Crystal	Symmetry	Method	Result
NiAuSn2	P63/mmc	r2SCAN meta-GGA	phonon-limited resistivity at 300 K along the best direction 11.40 μΩ cm; ratio of the highest to the lowest resistivity by direction 2.78; phonon-limited resistivity at 77 K by Ziman's formula in r2SCAN 2.86 μΩ cm; rise of the phonon-limited resistivity with temperature at 300 K in r2SCAN 0.35 % per K; Drude lifetime of the electrons at 300 K in r2SCAN 12.7 fs; plasma energy in r2SCAN 5.16 eV
Ca5Au2Cd	I4/mcm	r²SCAN+rVV10	spin polarisation of the current, negative for the minority spin 0.0 %; root-mean-square Fermi velocity 4.08 10⁵ m/s; lowest plasma frequency of any direction 2.93 eV; resistivity times mean free path 21.4 10⁻¹⁶ Ω m²; resistivity times mean free path, along the best axis 20.2 10⁻¹⁶ Ω m²; resistivity times mean free path, along the worst axis 24.1 10⁻¹⁶ Ω m²
Li2RhCu	Pmmm	r2SCAN meta-GGA	volume 12.5 Å³/atom
TiTaH3	Cmmm	r2SCAN meta-GGA	highest vibration at Γ, without the longitudinal shift 1434 cm⁻¹; lowest optical vibration 141 cm⁻¹; frequency of H in step with its own copies 1293 cm⁻¹